{"formula": "ordered Cd0.4Zn0.6S0.4Te0.6 (11-20)", "sg": "R3m", "case": "8.4-Å-thick slab", "xc": "GGA-PBEsol", "theoretical band gap [eV]": 1.57}
{"formula": "Ta3Ag2", "sg": "I4/mmm", "case": "(110) surface, 7.1 Å film", "xc": "HSE06 hybrid DFT", "theoretical band gap [eV]": 0.00}
{"formula": "HfTaSnSe6", "sg": "Cm", "xc": "optB88-vdW", "theoretical band gap [eV]": 0.00}
{"formula": "Nb2RuAl3", "case": "(10-10) film, about 13 Å thick (on the ordered crystal's own axes)", "xc": "HSE06 hybrid DFT", "theoretical band gap [eV]": 0.00}
{"formula": "LaRuIrGa2", "sg": "I-4m2", "xc": "vdW-DF-cx", "theoretical band gap [eV]": 0.00}
{"formula": "Cu2MoSe4", "sg": "P-42m", "xc": "HSE06 hybrid DFT", "theoretical band gap [eV]": 1.38}
{"formula": "ordered PbCd3Se2Te0.5S1.5", "sg": "Fmm2", "xc": "GGA-PBEsol", "theoretical band gap [eV]": 0.91}
{"formula": "Ti2MoGe2Si4", "sg": "C222", "xc": "r2SCAN+SOC", "theoretical band gap [eV]": 0.00}
{"formula": "BeZn2Te3", "case": "(100)-oriented slab, ~8 Å thick ({110} of the parent cubic lattice), outermost Te replaced by Se", "xc": "HSE06 hybrid DFT", "theoretical band gap [eV]": 2.67}
{"formula": "Hf2Zr3C2N3 (110)", "sg": "I4/mmm", "case": "6.9-Å-thick slab", "xc": "r2SCAN meta-GGA", "theoretical band gap [eV]": 0.00}
{"formula": "CuSbSe", "sg": "Pmn21", "xc": "HSE06 hybrid DFT", "theoretical band gap [eV]": 0.00}
{"formula": "GdPtSi (110)", "sg": "I41md", "case": "7.2-Å-thick slab", "xc": "HSE06 hybrid DFT", "theoretical band gap [eV]": 0.00}
{"formula": "Nb5Fe (100)", "sg": "Cmmm", "case": "6.8-Å-thick slab", "xc": "GGA-PBEsol", "theoretical band gap [eV]": 0.00}
{"formula": "BaSr", "sg": "P-3m1", "case": "(10-10) surface, 11.0 Å film", "xc": "WC", "theoretical band gap [eV]": 0.00}
{"formula": "Y2PdGe (010)", "sg": "Amm2", "case": "11.6-Å-thick slab", "xc": "HSE12", "theoretical band gap [eV]": 0.00}
{"formula": "LaPtPdGa2", "sg": "P4/nmm", "case": "(100) surface, 4.3 Å film", "xc": "HSE06 hybrid DFT", "theoretical band gap [eV]": 0.00}
{"formula": "Sc4FeGa3 (110)", "sg": "P4/mmm", "case": "11.3-Å-thick slab", "xc": "HSE06 hybrid DFT", "theoretical band gap [eV]": 0.00}
{"formula": "Cs2IBr3F2", "sg": "I4mm", "xc": "PBEsol+D3(BJ)", "theoretical band gap [eV]": 1.76}
{"formula": "CuIn2Sb2 (001)", "sg": "P21/c", "case": "11.2-Å-thick slab", "xc": "GGA-PBEsol", "theoretical band gap [eV]": 0.00}
{"formula": "TaPt2", "case": "(001) film, about 8 Å thick ({11-20} on the underlying hexagonal axes)", "xc": "HSE06 hybrid DFT", "theoretical band gap [eV]": 0.00}
{"formula": "YSc2Cu", "sg": "Cmcm", "case": "(110) surface, 4.2 Å film", "xc": "vdW-DF2", "theoretical band gap [eV]": 0.00}
{"formula": "Ag3Ga2", "sg": "R-3", "xc": "GGA-PBEsol", "theoretical band gap [eV]": 0.00}
{"formula": "TaCo4Al3", "sg": "I4/mmm", "xc": "GGA-PBEsol", "theoretical band gap [eV]": 0.00}
{"formula": "CsK2HSe2O8", "sg": "Cm", "xc": "HISS", "remark": "doubtful: the cells may differ in a second way, such as a distortion that only some of them made, so their differences needn't come from the stated change", "theoretical band gap [eV]": 6.82}